Relaxed structures from a DFT study of Sn on Ge's site next to a vacancy of Si in SiGe (F-43m)

They can include metastable forms and reference structures, such as a clean host or a free molecule. Learned potentials proposed many of the starting structures, and made any amorphous part.

A periodic cell (Ge127Si127Sn, net moment 2 μB), relaxed in DD-r2SCAN (7.7% exact exchange):
255
Lattice="-11.077 11.077 11.077 11.077 -11.077 11.077 11.077 11.077 -11.077" pbc="T T T"
Ge 11.075 11.074 -8.31
Si 12.459 9.69 -6.926
Si 9.689 12.459 -6.926
Ge 8.313 5.549 -5.529
Ge 5.535 8.31 -5.537
Ge 11.075 8.307 -5.542
Ge 8.301 11.078 -5.542
Si 9.692 4.154 -4.151
Si 12.458 6.92 -4.158
Si 4.151 9.695 -4.152
Si 9.683 9.691 -4.161
Si 6.919 12.463 -4.154
Si 4.145 4.171 -4.132
Si 6.919 6.929 -4.147
Ge 2.768 2.769 -2.767
Ge 8.307 2.769 -2.768
Ge 13.849 2.769 -2.765
Ge 5.538 5.549 -2.757
Ge 11.077 5.539 -2.766
Ge 16.615 5.527 -2.78
Ge 2.767 8.311 -2.767
Ge 8.307 8.312 -2.765
Ge 13.841 8.303 -2.773
Ge 5.535 11.08 -2.767
Ge 11.065 11.077 -2.78
Ge 8.304 13.846 -2.769
Si 9.692 1.385 -1.381
Si 15.234 1.382 -1.381
Si 1.382 4.151 -1.382
Si 6.923 4.154 -1.381
Si 12.459 4.152 -1.382
Si 18 4.151 -1.384
Si 4.152 6.93 -1.376
Si 9.689 6.921 -1.382
Si 15.222 6.902 -1.401
Si 1.382 9.695 -1.381
Si 6.92 9.696 -1.381
Si 12.44 9.684 -1.401
Si 4.149 12.466 -1.385
Si 9.689 12.462 -1.384
Si 4.148 18.004 -1.395
Ge 8.305 0 0
Ge 13.849 0.001 0.007
Ge -0.001 2.766 0
Ge 5.538 2.767 0
Ge 11.076 2.769 0.004
Ge 16.615 2.769 0.003
Ge 2.772 5.534 0.001
Ge 8.307 5.538 0.004
Ge 13.845 5.536 0.001
Ge 0.01 8.299 -0.005
Ge 5.539 8.312 0.007
Ge 11.074 8.307 0.001
Ge 2.766 11.081 0.003
Ge 8.307 11.077 0.003
Ge 5.536 13.854 -0.008
Ge 2.759 16.612 -0.006
Si 9.689 -1.381 1.387
Si 15.233 -1.386 1.387
Si 1.384 1.381 1.383
Si 6.925 1.387 1.387
Si 12.461 1.386 1.389
Si 18.002 1.383 1.383
Si -1.385 4.151 1.384
Si 4.157 4.151 1.387
Si 9.706 4.168 1.388
Si 15.231 4.155 1.388
Si 1.39 6.916 1.389
Si 6.924 6.924 1.389
Si 12.5 6.962 1.382
Si -1.379 9.672 1.388
Si 4.152 9.695 1.387
Si 9.693 9.693 1.388
Si 1.376 12.456 1.391
Si 6.921 12.464 1.383
Si 4.149 15.232 1.38
Si 1.36 17.976 1.383
Ge 8.301 -2.765 2.769
Ge 13.844 -2.767 2.772
Ge 5.535 -0.003 2.769
Ge 11.075 0.003 2.772
Ge 16.612 0.001 2.773
Ge 2.772 2.763 2.769
Ge 8.315 2.777 2.771
Ge 13.843 2.772 2.775
Ge 19.382 2.769 2.769
Ge 0.01 5.527 2.769
Ge 5.541 5.537 2.772
Ge 11.102 5.564 2.769
Ge -2.737 8.284 2.775
Ge 2.771 8.307 2.772
Ge 8.31 8.306 2.775
Ge -0.006 11.071 2.776
Ge 5.539 11.074 2.773
Ge 2.766 13.844 2.766
Ge 8.307 13.844 2.769
Ge -0.04 16.576 2.77
Ge 5.535 16.614 2.767
Ge 2.753 19.369 2.767
Si 15.227 -4.153 4.157
Si 9.683 -4.147 4.156
Si 6.92 -1.382 4.155
Si 12.459 -1.382 4.157
Si 17.997 -1.386 4.152
Si 4.156 1.382 4.155
Si 9.693 1.389 4.158
Si 15.222 1.386 4.163
Si 1.391 4.145 4.156
Si 6.927 4.155 4.158
Si 12.465 4.164 4.16
Si 17.996 4.155 4.154
Si -1.368 6.902 4.162
Si 4.156 6.921 4.157
Si 9.702 6.927 4.16
Si 1.385 9.689 4.157
Si 6.924 9.684 4.163
Si -1.379 12.458 4.174
Si 4.152 12.459 4.152
Si 9.693 12.458 4.154
Si -4.158 15.237 4.174
Si 1.382 15.227 4.152
Si 6.92 15.228 4.151
Si -1.389 17.998 4.152
Si 4.151 17.998 4.151
Ge 13.841 -5.534 5.543
Ge 5.535 -2.77 5.537
Ge 11.075 -2.766 5.54
Ge 2.767 -0.003 5.537
Ge 8.304 0.004 5.541
Ge -0.005 2.769 5.535
Ge 5.542 2.766 5.541
Ge 11.072 2.775 5.549
Ge 16.61 2.772 5.541
Ge -2.77 5.536 5.539
Ge 2.772 5.537 5.54
Ge 8.313 5.535 5.549
Ge 13.857 5.561 5.527
Ge 0.003 8.303 5.543
Ge 11.099 8.319 5.527
Ge 2.771 11.074 5.54
Ge 8.31 11.072 5.541
Ge 5.539 13.84 5.535
Ge 0.01 13.852 5.548
Ge 2.767 16.614 5.535
Ge 13.83 0.002 5.554
Ge 5.54 8.292 5.554
Ge -2.737 11.072 5.563
Ge -5.544 13.88 5.563
Si 9.689 -6.926 6.925
Si 6.919 -4.161 6.917
Si 12.458 -4.15 6.927
Si 4.15 -1.388 6.923
Si 9.688 -1.382 6.925
Si 1.377 1.381 6.917
Si 6.917 1.379 6.932
Si 12.437 1.386 6.948
Si 9.681 4.143 6.945
Si -1.388 4.152 6.925
Si 4.156 4.15 6.925
Si 15.225 4.164 6.919
Si 1.388 6.92 6.927
Si 6.924 6.899 6.948
Si 12.464 6.926 6.921
Si -4.151 6.962 6.885
Si -1.368 9.684 6.945
Si 4.156 9.69 6.926
Si 9.702 9.687 6.92
Si -4.15 12.466 6.918
Si 1.39 12.458 6.93
Si 6.924 12.458 6.923
Si 4.152 15.222 6.916
Ge 11.077 -5.541 8.308
Ge 8.313 -2.778 8.297
Ge 5.531 -0.006 8.313
Ge 11.037 -0.001 8.348
Ge 2.76 2.775 8.297
Ge 8.29 2.752 8.34
Ge 13.836 2.775 8.312
Ge -0.003 5.539 8.308
Ge 5.537 5.499 8.348
Ge 11.074 5.536 8.311
Ge -5.539 5.564 8.283
Ge -2.77 8.307 8.31
Ge 2.772 8.307 8.31
Ge 8.313 8.298 8.312
Ge -5.534 11.082 8.303
Ge 0.01 11.077 8.32
Ge 5.541 11.074 8.31
Ge 8.307 13.843 8.308
Si 9.692 -4.156 9.692
Si 6.919 -1.405 9.686
Si 4.133 1.381 9.686
Si 12.439 4.143 9.704
Si -4.157 4.168 9.678
Si 1.382 4.154 9.692
Si -1.388 6.921 9.695
Si 4.156 6.921 9.696
Si 9.681 6.901 9.704
Si -4.158 9.693 9.692
Si 1.391 9.691 9.701
Si 6.927 9.688 9.692
Si 12.465 9.687 9.682
Si -6.923 12.458 9.692
Si 9.613 1.357 9.771
Si 6.895 4.075 9.771
Ge 5.533 -2.793 11.044
Ge 2.745 -0.005 11.044
Ge 8.307 -5.54 11.077
Ge -0.002 2.769 11.077
Ge 11.045 2.752 11.095
Ge -2.773 5.538 11.077
Ge 2.76 5.549 11.072
Ge 8.29 5.507 11.095
Ge -5.544 8.306 11.074
Ge -0.005 8.312 11.078
Ge 5.542 8.305 11.08
Ge 11.072 8.298 11.071
Ge -8.311 11.072 11.074
Ge 8.315 11.075 11.069
Ge 8.202 -0.043 11.183
Ge 5.495 2.664 11.183
Si 4.238 -1.3 12.383
Si 6.927 -4.148 12.458
Si 1.389 1.389 12.458
Si 9.613 4.075 12.49
Si -1.388 4.154 12.461
Si 4.133 4.16 12.465
Si -4.158 6.924 12.46
Si 1.377 6.929 12.466
Si 6.917 6.915 12.468
Si -6.932 9.684 12.461
Si 9.693 9.688 12.458
Sn 6.026 0.488 13.358
Ge 5.543 -5.533 13.842
Ge 2.843 -2.695 13.817
Ge 0.005 0.005 13.842
Ge -0.012 5.549 13.846
Ge 8.304 8.305 13.843
Ge 8.202 2.664 13.889
Ge 2.745 2.803 13.852
Ge 5.531 5.533 13.853
Si 7.002 -1.3 15.146
Si 4.238 1.464 15.146
Si 4.172 -4.122 15.212
Si 1.416 -1.366 15.212
Si 1.363 4.171 15.239
Ge 5.567 -2.695 16.541
Ge 2.843 0.029 16.541
Ge -0.003 2.769 16.616
Ge -2.77 5.534 16.612
Si 4.172 -1.366 17.969
Si 1.423 1.388 17.962
Ge 2.78 -2.758 19.362
Ge 0.025 0 19.36
Si -1.371 1.382 20.755

A periodic cell (Ge127Si127Sn, charge -1, net moment 1 μB), relaxed in DD-r2SCAN (7.7% exact exchange):
255
Lattice="-11.077 11.077 11.077 11.077 -11.077 11.077 11.077 11.077 -11.077" pbc="T T T"
Ge 11.072 11.072 -8.311
Si 15.228 6.922 -6.924
Si 12.457 9.689 -6.925
Si 9.683 12.46 -6.932
Ge 8.307 5.544 -5.53
Ge 11.073 8.303 -5.544
Ge 8.298 11.076 -5.546
Si 9.697 4.157 -4.15
Si 12.459 6.922 -4.156
Si 9.681 9.69 -4.164
Si 6.919 12.464 -4.157
Si 4.149 4.168 -4.133
Si 6.923 6.927 -4.146
Ge 2.768 2.77 -2.767
Ge 8.309 2.769 -2.77
Ge 13.858 2.769 -2.756
Ge 19.384 2.768 -2.767
Ge 5.539 5.549 -2.757
Ge 11.077 5.54 -2.764
Ge 16.615 5.531 -2.778
Ge 2.769 8.311 -2.768
Ge 8.305 8.312 -2.764
Ge 13.839 8.306 -2.772
Ge 5.535 11.079 -2.77
Ge 11.06 11.076 -2.785
Ge 8.304 13.848 -2.771
Si 9.693 1.386 -1.382
Si 15.239 1.383 -1.375
Si 1.382 4.153 -1.382
Si 6.924 4.152 -1.382
Si 12.463 4.156 -1.379
Si 4.153 6.93 -1.376
Si 9.69 6.923 -1.38
Si 15.227 6.911 -1.398
Si 1.384 9.696 -1.383
Si 6.921 9.697 -1.38
Si 12.436 9.689 -1.402
Si 4.149 12.466 -1.387
Si 4.146 18.004 -1.395
Ge 8.304 0.002 0
Ge 13.853 -0.002 0.009
Ge -0.003 2.768 0.001
Ge 5.537 2.767 0
Ge 11.078 2.771 0.004
Ge 16.618 2.772 0.006
Ge 2.772 5.536 0.001
Ge 8.307 5.538 0.003
Ge 13.847 5.543 0.001
Ge 0.011 8.306 -0.001
Ge 5.539 8.313 0.007
Ge 11.074 8.309 0
Ge 2.766 11.083 0.003
Ge 8.308 11.079 0.003
Ge 5.537 13.855 -0.008
Ge 2.757 16.612 -0.006
Si 9.688 -1.38 1.386
Si 1.382 1.381 1.384
Si 6.924 1.387 1.387
Si 12.464 1.387 1.389
Si 18.003 1.383 1.382
Si 4.156 4.151 1.387
Si 9.708 4.169 1.389
Si 15.233 4.161 1.389
Si 1.39 6.919 1.388
Si 6.924 6.924 1.389
Si 12.504 6.97 1.385
Si -1.377 9.682 1.392
Si 4.152 9.696 1.387
Si 9.694 9.694 1.389
Si 1.373 12.455 1.392
Si 6.92 12.464 1.384
Si 4.148 15.231 1.381
Si 1.352 17.966 1.389
Ge 8.3 -2.764 2.769
Ge 5.533 -0.004 2.768
Ge 11.077 0.002 2.772
Ge 16.614 -0.002 2.77
Ge 2.771 2.763 2.769
Ge 8.315 2.778 2.771
Ge 13.845 2.775 2.774
Ge 19.378 2.772 2.766
Ge 0.009 5.531 2.77
Ge 5.54 5.537 2.773
Ge 11.104 5.567 2.767
Ge -2.742 8.301 2.781
Ge 2.77 8.309 2.774
Ge 8.311 8.306 2.776
Ge -0.01 11.081 2.788
Ge 5.539 11.073 2.775
Ge 2.765 13.844 2.767
Ge 8.308 13.844 2.771
Ge -0.053 16.557 2.766
Ge 5.534 16.614 2.767
Ge 2.749 19.365 2.766
Si 17.997 -1.391 4.149
Si 9.684 -4.147 4.154
Si 6.92 -1.381 4.156
Si 12.463 -1.386 4.154
Si 4.155 1.382 4.156
Si 9.695 1.389 4.158
Si 15.226 1.386 4.158
Si 1.389 4.148 4.154
Si 6.927 4.154 4.159
Si 12.466 4.169 4.16
Si -1.372 6.911 4.157
Si 4.155 6.922 4.156
Si 9.703 6.927 4.161
Si 1.383 9.693 4.158
Si 6.922 9.682 4.165
Si -1.368 12.485 4.193
Si 4.151 12.459 4.153
Si 9.693 12.457 4.156
Si -4.129 15.217 4.165
Si 1.382 15.229 4.157
Si 6.92 15.228 4.151
Si -1.388 17.99 4.153
Ge 13.843 -5.538 5.542
Ge 5.533 -2.768 5.537
Ge 11.076 -2.766 5.539
Ge 16.613 -2.776 5.536
Ge 2.764 -0.002 5.536
Ge 8.304 0.006 5.541
Ge 13.836 0.002 5.548
Ge -0.013 2.769 5.527
Ge 5.54 2.767 5.543
Ge 11.073 2.778 5.549
Ge 16.61 2.775 5.539
Ge -2.771 5.543 5.537
Ge 2.772 5.538 5.539
Ge 13.861 5.569 5.524
Ge 0.003 8.306 5.545
Ge 11.101 8.321 5.526
Ge 2.771 11.075 5.543
Ge 8.31 11.07 5.544
Ge 5.539 13.84 5.536
Ge 2.768 16.615 5.536
Ge 8.313 5.535 5.55
Ge 5.541 8.288 5.559
Ge -2.725 11.071 5.563
Ge 0.026 13.849 5.563
Ge -5.538 13.884 5.559
Si 9.69 -6.924 6.926
Si 6.919 -4.158 6.917
Si 12.46 -4.151 6.925
Si 4.15 -1.384 6.924
Si 9.69 -1.381 6.923
Si 15.231 -1.386 6.921
Si 1.365 1.385 6.907
Si 6.915 1.378 6.934
Si 12.445 1.387 6.94
Si 9.677 4.14 6.949
Si -1.391 4.156 6.921
Si 4.151 4.152 6.925
Si 15.225 4.169 6.918
Si 1.387 6.922 6.926
Si 12.462 6.925 6.922
Si -4.155 6.97 6.881
Si -1.367 9.689 6.949
Si 4.156 9.689 6.927
Si 9.701 9.681 6.924
Si -4.147 12.464 6.914
Si 1.4 12.462 6.942
Si 6.924 12.458 6.925
Si 4.154 15.225 6.919
Si 6.918 6.889 6.955
Ge 11.075 -5.537 8.31
Ge 8.308 -2.771 8.297
Ge 5.519 0.004 8.317
Ge 11.048 0.001 8.336
Ge 2.745 2.772 8.282
Ge 8.284 2.753 8.346
Ge 13.836 2.778 8.311
Ge -0.005 5.54 8.307
Ge 11.072 5.534 8.312
Ge -5.537 5.567 8.281
Ge -2.769 8.309 8.311
Ge 2.774 8.303 8.312
Ge 8.312 8.288 8.317
Ge -5.533 11.084 8.301
Ge 0.015 11.076 8.324
Ge 5.542 11.072 8.313
Ge 5.542 5.48 8.36
Si 6.924 -6.921 9.694
Si 9.691 -4.148 9.694
Si 6.916 -1.395 9.685
Si -1.388 1.386 9.691
Si 4.115 1.408 9.676
Si 12.436 4.14 9.708
Si -4.158 4.169 9.677
Si 1.381 4.157 9.688
Si -1.389 6.923 9.695
Si 4.155 6.913 9.696
Si 9.671 6.883 9.713
Si -4.159 9.694 9.691
Si 1.394 9.69 9.704
Si 6.926 9.682 9.694
Si 12.461 9.681 9.684
Si -6.925 12.457 9.692
Si 9.63 1.355 9.755
Si 6.869 4.039 9.797
Ge 5.526 -2.776 11.05
Ge 2.744 -0.006 11.032
Ge 8.305 -5.53 11.08
Ge 0.001 2.769 11.076
Ge 11.039 2.753 11.1
Ge -2.773 5.538 11.078
Ge 2.761 5.544 11.077
Ge 8.281 5.477 11.104
Ge -5.545 8.306 11.074
Ge -0.005 8.312 11.08
Ge 5.543 8.296 11.082
Ge 11.068 8.288 11.072
Ge -8.314 11.07 11.074
Ge 8.315 11.073 11.07
Ge 8.228 -0.04 11.156
Ge 5.508 2.577 11.222
Si 4.256 -1.258 12.391
Si 4.142 4.14 12.437
Si 9.69 -6.921 12.461
Si 6.926 -4.132 12.459
Si 1.394 1.387 12.454
Si 9.587 4.039 12.516
Si -1.387 4.152 12.461
Si -4.159 6.924 12.46
Si 1.377 6.927 12.462
Si 6.915 6.899 12.47
Si -6.935 9.682 12.462
Si 4.158 9.686 12.465
Si 9.69 9.682 12.458
Sn 6.048 0.574 13.337
Ge 5.544 -5.523 13.841
Ge 2.853 -2.678 13.805
Ge 0.007 0.007 13.841
Ge 2.748 2.807 13.846
Ge -0.012 5.549 13.846
Ge 5.536 5.504 13.848
Ge 2.771 8.301 13.849
Ge 8.303 8.296 13.842
Ge 8.163 2.577 13.877
Si 6.993 -1.258 15.129
Si 4.238 1.468 15.147
Si 6.918 -6.916 15.229
Si 4.175 -4.107 15.21
Si 1.419 -1.364 15.211
Si 1.364 4.168 15.235
Si 4.158 6.908 15.226
Ge 5.58 -2.678 16.531
Ge 2.844 0.035 16.541
Ge -0.002 2.77 16.617
Ge -2.771 5.536 16.612
Si 4.174 -1.364 17.965
Si 1.421 1.385 17.963
Ge 2.781 -2.756 19.36
Ge 0.023 -0.001 19.362
Si -1.372 1.381 20.757

A periodic cell (Ge127Si127Sn, charge -2), relaxed in DD-r2SCAN (7.7% exact exchange):
255
Lattice="-11.077 11.077 11.077 11.077 -11.077 11.077 11.077 11.077 -11.077" pbc="T T T"
Si 9.692 9.697 -9.691
Ge 8.305 8.318 -8.297
Si 6.922 9.7 -6.914
Si 12.443 9.678 -6.922
Ge 13.846 5.541 -5.541
Ge 5.533 8.31 -5.535
Ge 11.064 8.294 -5.539
Ge 8.31 11.082 -5.536
Si 15.235 4.159 -4.156
Si 6.918 6.922 -4.151
Si 12.446 6.91 -4.152
Si 9.693 9.693 -4.151
Si 6.921 12.459 -4.151
Ge 2.766 2.776 -2.763
Ge 8.302 2.767 -2.766
Ge 5.531 5.541 -2.763
Ge 11.066 5.528 -2.771
Ge 8.306 8.309 -2.769
Ge 13.83 8.288 -2.771
Ge 5.535 11.069 -2.761
Ge 5.537 16.609 -2.778
Si 4.155 1.391 -1.378
Si 9.691 1.382 -1.383
Si 1.387 4.164 -1.372
Si 6.917 4.152 -1.378
Si 12.469 4.153 -1.394
Si 4.143 6.921 -1.372
Si 9.687 6.922 -1.384
Si 6.918 9.677 -1.369
Si 12.462 9.688 -1.38
Si 4.145 12.457 -1.384
Si 6.922 15.223 -1.392
Si 4.154 17.993 -1.394
Ge 2.77 0 0.002
Ge 8.306 0.001 0.009
Ge 19.384 0.002 -0.001
Ge 0.028 2.767 0.028
Ge 5.546 2.762 0.016
Ge 11.09 2.77 -0.012
Ge 16.618 2.774 -0.002
Ge 2.785 5.522 0.032
Ge 8.308 5.537 0.002
Ge 13.85 5.54 -0.001
Ge 5.54 8.28 0.028
Ge 11.074 8.308 0
Ge 2.751 11.069 -0.006
Ge 8.305 11.077 -0.001
Ge 5.533 13.843 -0.002
Ge 2.767 16.611 -0.001
Ge 0 19.387 0
Si 15.231 -1.375 1.392
Si 1.431 1.388 1.432
Si 6.928 1.38 1.407
Si 12.474 1.383 1.37
Si 18.002 1.389 1.386
Si 4.177 4.13 1.433
Si -1.372 4.164 1.387
Si 9.706 4.153 1.367
Si 15.23 4.155 1.385
Si 1.385 6.922 1.386
Si 6.92 6.876 1.432
Si 12.462 6.923 1.385
Si 4.143 9.68 1.387
Si 9.687 9.692 1.386
Si 1.353 12.467 1.354
Si 6.918 12.459 1.386
Si 4.152 15.231 1.385
Si 1.384 17.999 1.385
Ge 13.844 -2.768 2.774
Ge 0.001 0 2.771
Ge 5.531 -0.04 2.758
Ge 11.097 0.002 2.754
Ge 16.614 0.009 2.776
Ge -2.764 2.776 2.767
Ge 8.348 2.777 2.758
Ge 13.843 2.772 2.77
Ge 0.031 5.522 2.786
Ge 11.077 5.542 2.766
Ge 2.785 8.276 2.786
Ge 8.308 8.306 2.771
Ge -0.007 11.069 2.752
Ge 5.531 11.071 2.767
Ge 11.066 11.079 2.78
Ge 2.751 13.843 2.752
Ge 8.298 13.847 2.776
Ge -0.002 16.611 2.768
Ge 2.765 19.384 2.766
Ge 2.864 2.718 2.865
Ge 5.59 5.443 2.865
Si 6.952 -1.389 4.13
Si 9.696 1.355 4.13
Si -1.372 6.921 4.144
Si 1.387 9.68 4.144
Si -1.385 12.457 4.146
Si 4.144 12.462 4.145
Si 15.229 -4.154 4.154
Si 4.157 -4.142 4.158
Si 9.691 -4.149 4.153
Si 12.456 -1.384 4.153
Si -1.379 1.391 4.156
Si 15.225 1.387 4.158
Si 1.433 4.13 4.178
Si 12.45 4.15 4.158
Si 4.177 6.875 4.178
Si 9.706 6.941 4.155
Si 6.917 9.686 4.156
Si 9.684 12.463 4.163
Si 1.385 15.231 4.153
Si -1.394 17.993 4.155
Si 4.282 1.314 4.283
Si 6.994 4.025 4.283
Ge 8.304 -5.529 5.544
Ge 13.828 -5.521 5.542
Ge 5.533 -2.74 5.534
Ge 11.023 -2.716 5.545
Ge 2.757 -0.04 5.531
Ge 13.836 0.003 5.544
Ge 8.14 0.167 5.504
Ge 0.015 2.762 5.546
Ge 11.047 2.774 5.534
Ge 16.614 2.772 5.536
Ge -2.764 5.541 5.532
Ge 13.843 5.538 5.536
Ge 8.348 5.55 5.531
Ge -5.536 8.31 5.534
Ge 0.028 8.28 5.541
Ge 5.546 8.292 5.546
Ge 11.09 8.32 5.538
Ge -2.762 11.069 5.536
Ge 2.766 11.071 5.532
Ge 8.302 11.074 5.541
Ge -0.003 13.843 5.534
Ge 5.535 13.847 5.536
Ge -2.779 16.609 5.538
Ge 2.864 5.443 5.59
Sn 6.123 2.184 6.124
Si 9.692 -6.915 6.928
Si 15.221 -6.914 6.923
Si 6.914 -4.132 6.915
Si 12.43 -4.123 6.918
Si 15.222 -1.385 6.928
Si 9.582 -1.275 6.859
Si 1.406 1.38 6.928
Si 12.439 1.393 6.915
Si 15.225 4.15 6.921
Si -1.379 4.152 6.917
Si -4.152 6.922 6.919
Si 1.431 6.876 6.92
Si 6.928 6.901 6.928
Si 12.474 6.938 6.925
Si -6.915 9.7 6.923
Si -1.37 9.677 6.919
Si 4.155 9.686 6.917
Si 9.691 9.691 6.926
Si -4.152 12.459 6.922
Si 1.385 12.459 6.919
Si 6.925 12.463 6.926
Si -1.393 15.223 6.922
Si 4.129 -1.389 6.953
Si 4.282 4.025 6.995
Si 9.696 4.178 6.953
Ge 5.503 0.167 8.141
Ge 8.14 2.804 8.141
Ge 8.315 -8.305 8.316
Ge 5.543 -5.529 8.305
Ge 11.07 -5.521 8.316
Ge 13.828 -2.763 8.316
Ge 8.28 -2.709 8.281
Ge 0.008 0.001 8.307
Ge 11.017 0.027 8.281
Ge -2.767 2.767 8.303
Ge 2.757 2.777 8.348
Ge 13.836 2.764 8.305
Ge 0.001 5.537 8.308
Ge 5.531 5.55 8.348
Ge 11.097 5.554 8.306
Ge -8.298 8.318 8.306
Ge -2.77 8.309 8.306
Ge 2.77 8.306 8.308
Ge 8.306 8.299 8.307
Ge -5.536 11.082 8.311
Ge -0.001 11.077 8.306
Ge 5.541 11.074 8.303
Ge 2.775 13.847 8.299
Si 6.858 -1.275 9.583
Si 9.582 1.449 9.583
Si 9.707 -9.688 9.708
Si 6.927 -6.915 9.693
Si 4.152 -4.149 9.692
Si 9.67 -4.115 9.67
Si 12.422 -1.362 9.67
Si -1.384 1.382 9.692
Si 4.129 1.355 9.697
Si 1.366 4.153 9.707
Si 6.952 4.178 9.697
Si 12.456 4.155 9.692
Si -1.385 6.922 9.688
Si 4.154 6.941 9.707
Si 9.697 6.922 9.697
Si -9.692 9.697 9.693
Si -4.152 9.693 9.694
Si 1.385 9.692 9.688
Si 6.925 9.691 9.692
Si 4.162 12.463 9.685
Ge 5.544 -2.716 11.024
Ge 8.28 0.027 11.017
Ge 5.533 2.774 11.048
Ge 11.023 2.763 11.024
Ge 8.315 -5.521 11.071
Ge 11.07 -2.763 11.071
Ge 2.753 0.002 11.097
Ge -0.013 2.77 11.091
Ge -2.772 5.528 11.067
Ge 2.765 5.542 11.078
Ge 8.305 5.554 11.097
Ge -5.54 8.294 11.065
Ge 0 8.308 11.075
Ge 5.537 8.32 11.091
Ge 2.779 11.079 11.067
Si 6.917 -4.123 12.431
Si 9.67 -1.362 12.423
Si 6.914 1.393 12.44
Si -4.153 6.91 12.447
Si -6.923 9.678 12.444
Si 4.152 -1.384 12.457
Si 1.369 1.383 12.475
Si 4.157 4.15 12.45
Si -1.394 4.153 12.469
Si 9.691 4.155 12.457
Si 1.384 6.923 12.463
Si 6.924 6.938 12.475
Si -1.38 9.688 12.463
Ge 5.542 -5.521 13.829
Ge 2.773 -2.768 13.845
Ge 8.315 -2.763 13.829
Ge 5.543 0.003 13.837
Ge 2.769 2.772 13.844
Ge 8.304 2.764 13.837
Ge -5.542 5.541 13.847
Ge 5.535 5.538 13.844
Ge -2.772 8.288 13.831
Ge -0.002 5.54 13.851
Si 6.922 -6.914 15.222
Si 4.153 -4.155 15.23
Si 1.392 -1.375 15.232
Si 6.927 -1.385 15.223
Si 4.158 1.387 15.226
Si 6.92 4.15 15.226
Si -4.157 4.159 15.235
Si 1.385 4.155 15.231
Ge 2.775 0.009 16.615
Ge -0.003 2.774 16.619
Ge 5.535 2.772 16.615
Si 1.385 1.389 18.003
Ge -0.001 0.002 19.385
